Within r²SCAN, monoclinic Ti3MoB4 (Pm, monoclinic) is found to have an average Bader volume per Ti atom of 9.2 Å^3, an average Bader volume per Mo atom of 14.5 Å^3 and an average Bader volume per B atom of 10.3 Å^3.
Ba2AuGa3 (Fmmm) was studied in r²SCAN, where its average Bader volume per Ba atom equals 29.0 Å^3, its average Bader volume per Au atom equals 32.8 Å^3 and its average Bader volume per Ga atom equals 27.1 Å^3.
trigonal Tl2GeAs2Te6 (P-3, trigonal) was studied in r2SCAN+rVV10, where its average Bader volume per Tl atom equals 31.0 Å^3, its average Bader volume per Ge atom equals 17.0 Å^3, its average Bader volume per As atom equals 25.1 Å^3 and its average Bader volume per Te atom equals 37.7 Å^3.
orthorhombic Ca2PtSn3 (Fmmm, orthorhombic) was studied in r²SCAN, where its average Bader volume per Ca atom equals 15.4 Å^3, its average Bader volume per Pt atom equals 33.0 Å^3 and its average Bader volume per Sn atom equals 32.7 Å^3.
Within r2SCAN+rVV10, Tl5PSe4Cl2 (Amm2) is found to have an average Bader volume per Tl atom of 32.0 Å^3, an average Bader volume per P atom of 14.9 Å^3, an average Bader volume per Se atom of 31.4 Å^3 and an average Bader volume per Cl atom of 30.2 Å^3.
Within r²SCAN, triclinic Mg5In6 (P-1, triclinic) is found to have an average Bader volume per Mg atom of 8.2 Å^3 and an average Bader volume per In atom of 37.1 Å^3.
monoclinic K2Mg3Cl8 (C2/m, monoclinic) was studied in r2SCAN+rVV10, where its average Bader volume per K atom equals 20.9 Å^3, its average Bader volume per Mg atom equals 5.5 Å^3 and its average Bader volume per Cl atom equals 32.7 Å^3.
Within r²SCAN, monoclinic Sc3PSe2 (C2/m, monoclinic) is found to have an average Bader volume per Sc atom of 11.1 Å^3, an average Bader volume per P atom of 27.6 Å^3 and an average Bader volume per Se atom of 29.2 Å^3.
Within r2SCAN+rVV10, triclinic Rb2TiSe3 (P-1, triclinic) is found to have an average Bader volume per Rb atom of 29.7 Å^3, an average Bader volume per Ti atom of 11.2 Å^3 and an average Bader volume per Se atom of 44.6 Å^3.
Within r²SCAN, triclinic Ni3AlGe (P-1, triclinic) is found to have an average Bader volume per Ni atom of 13.0 Å^3, an average Bader volume per Al atom of 5.8 Å^3 and an average Bader volume per Ge atom of 13.7 Å^3.
orthorhombic Zr12In3Bi (Pmmm, orthorhombic) was studied in r²SCAN, where its average Bader volume per Zr atom equals 20.3 Å^3, its average Bader volume per In atom equals 29.2 Å^3 and its average Bader volume per Bi atom equals 31.7 Å^3.
hexagonal Ca2AuZnSn2 (P-6m2, hexagonal) was studied in r²SCAN, where its average Bader volume per Ca atom equals 14.8 Å^3, its average Bader volume per Au atom equals 30.3 Å^3, its average Bader volume per Zn atom equals 22.6 Å^3 and its average Bader volume per Sn atom equals 33.5 Å^3.
monoclinic SrPtH3 (C2/c, monoclinic) was studied in r²SCAN, where its average Bader volume per Sr atom equals 18.2 Å^3, its average Bader volume per Pt atom equals 24.4 Å^3 and its average Bader volume per H atom equals 7.5 Å^3.
Within r²SCAN, ScZn2In (Cmcm) is found to have an average Bader volume per Sc atom of 12.0 Å^3, an average Bader volume per Zn atom of 18.3 Å^3 and an average Bader volume per In atom of 24.1 Å^3.
tetragonal Ba2AuZn4Al3 (P-4m2, tetragonal) was studied in r²SCAN, where its average Bader volume per Ba atom equals 26.3 Å^3, its average Bader volume per Au atom equals 27.0 Å^3, its average Bader volume per Zn atom equals 22.2 Å^3 and its average Bader volume per Al atom equals 19.0 Å^3.
trigonal KCaSbI6 (P312, trigonal) was studied in r2SCAN+rVV10, where its average Bader volume per K atom equals 22.9 Å^3, its average Bader volume per Ca atom equals 14.5 Å^3, its average Bader volume per Sb atom equals 23.1 Å^3 and its average Bader volume per I atom equals 54.5 Å^3.
Within r²SCAN, hexagonal Zr3CuAu2Al3 (P-62m, hexagonal) is found to have an average Bader volume per Zr atom of 14.7 Å^3, an average Bader volume per Cu atom of 23.8 Å^3, an average Bader volume per Au atom of 29.9 Å^3 and an average Bader volume per Al atom of 11.2 Å^3.
Within r²SCAN, hexagonal Sc10Si3As3 (P-62m, hexagonal) is found to have an average Bader volume per Sc atom of 12.9 Å^3, an average Bader volume per Si atom of 30.3 Å^3 and an average Bader volume per As atom of 29.3 Å^3.
HfPoSe4 (P2/m) was studied in r2SCAN+rVV10, where its average Bader volume per Hf atom equals 13.4 Å^3, its average Bader volume per Po atom equals 22.8 Å^3 and its average Bader volume per Se atom equals 32.4 Å^3.
Mg9In2Ga (P4/mmm) was studied in r²SCAN, where its average Bader volume per Mg atom equals 10.8 Å^3, its average Bader volume per In atom equals 54.6 Å^3 and its average Bader volume per Ga atom equals 51.4 Å^3.
Within r2SCAN+rVV10, CuZnTe2 (R3m) is found to have an average Bader volume per Cu atom of 16.6 Å^3, an average Bader volume per Zn atom of 16.5 Å^3 and an average Bader volume per Te atom of 35.8 Å^3.
Within r2SCAN+rVV10, 2H-molybdenum ditelluride (P6_3/mmc, hexagonal) is found to have an average Bader volume per Mo atom of 16.1 Å^3 and an average Bader volume per Te atom of 30.5 Å^3.
Within r²SCAN, rhombohedral Mn3Ge2 (R-3m, rhombohedral) is found to have an average Bader volume per Mn atom of 11.9 Å^3 and an average Bader volume per Ge atom of 19.8 Å^3.
Within r²SCAN, tetragonal Y2Rh5SiB2 (P4/mbm, tetragonal) is found to have an average Bader volume per Y atom of 12.6 Å^3, an average Bader volume per Rh atom of 16.6 Å^3, an average Bader volume per Si atom of 14.0 Å^3 and an average Bader volume per B atom of 8.2 Å^3.
Within r²SCAN, hexagonal GdCu2Zn3 (P6/mmm, hexagonal) is found to have an average Bader volume per Gd atom of 18.1 Å^3, an average Bader volume per Cu atom of 14.9 Å^3 and an average Bader volume per Zn atom of 15.7 Å^3.
tetragonal Fe8Sn (I4/mmm, tetragonal) was studied in r²SCAN, where its average Bader volume per Fe atom equals 12.4 Å^3 and its average Bader volume per Sn atom equals 17.4 Å^3.
Within r2SCAN+rVV10, rhombohedral Ag12SnTe7 (R-3, rhombohedral) is found to have an average Bader volume per Ag atom of 19.8 Å^3, an average Bader volume per Sn atom of 25.0 Å^3 and an average Bader volume per Te atom of 31.7 Å^3.
Within r²SCAN, V3RhN (Pm-3m) is found to have an average Bader volume per V atom of 9.8 Å^3, an average Bader volume per Rh atom of 20.8 Å^3 and an average Bader volume per N atom of 9.2 Å^3.
rhombohedral La2SeF4 (R-3m, rhombohedral) was studied in r²SCAN, where its average Bader volume per La atom equals 18.2 Å^3, its average Bader volume per Se atom equals 32.8 Å^3 and its average Bader volume per F atom equals 12.2 Å^3.
orthorhombic Cs2KNaTe2 (Ibam, orthorhombic) was studied in r2SCAN+rVV10, where its average Bader volume per Cs atom equals 44.1 Å^3, its average Bader volume per K atom equals 22.8 Å^3, its average Bader volume per Na atom equals 11.2 Å^3 and its average Bader volume per Te atom equals 65.6 Å^3.
rhombohedral La8NTe3S3 (R-3m, rhombohedral) was studied in r2SCAN+rVV10, where its average Bader volume per La atom equals 26.9 Å^3, its average Bader volume per N atom equals 17.2 Å^3, its average Bader volume per Te atom equals 43.3 Å^3 and its average Bader volume per S atom equals 29.9 Å^3.
Within r2SCAN+rVV10, orthorhombic Sr2CuHfSe5 (Cmc2_1, orthorhombic) is found to have an average Bader volume per Sr atom of 18.6 Å^3, an average Bader volume per Cu atom of 13.9 Å^3, an average Bader volume per Hf atom of 13.4 Å^3 and an average Bader volume per Se atom of 31.3 Å^3.